First-principles data

pristine (111) facet of Cu, ordered monolayer of the phosphonic acid C12H27O3P (R-PO(OH)2 → RPO3* + H2, R = dodecyl), 5.21 molecules/nm², 2 per cell | rev-vdW-DF2 (remark: not checked against measurements; includes a rearrangement of the surface; without spin, though the layer may be magnetic) | reaction energy per molecule relative to the uncoated surface and gas-phase molecules (negative = favorable) -1.16 eV | area-normalised energy of reaction between the uncoated substrate and the vapour (negative when exothermic) -6.0 eV/nm²
pristine (110) facet of W, ordered monolayer of the thiol C11H24S (R-SH → RS* + ½ H2, R = undecyl), 3.54 molecules/nm², 1 per cell | r²SCAN+rVV10 on rev-vdW-DF2 geometries (remark: not checked against measurements) | reaction energy per molecule relative to the uncoated surface and gas-phase molecules (negative = favorable) -3.48 eV | surface work function prior to functionalisation 5.01 eV
bare rutile TiO2(110), ordered monolayer of the thiol C18H38S (R-SH → RS* + H*, R = octadecyl, H* on a surface anion), 2.61 molecules/nm², 1 per cell | rev-vdW-DF2 (remark: not checked against measurements; sensitive to the slab's thickness) | reaction energy per molecule relative to the uncoated surface and gas-phase molecules (negative = favorable) -2.32 eV | area-normalised energy of reaction between the uncoated substrate and the vapour (negative when exothermic) -6.1 eV/nm²
bare (-111)-oriented monoclinic HfO2 surface, ordered monolayer of the phosphonic acid C8H19O3P (R-PO(OH)2 → RPO3H* + H*, R = octyl, H* on a surface anion), 4.58 molecules/nm², 2 per cell | optB88-vdW on rev-vdW-DF2 geometries (remark: not checked against measurements; a proton has passed between the heads, so the equation gives their average form) | reaction energy per molecule relative to the uncoated surface and gas-phase molecules (negative = favorable) -3.56 eV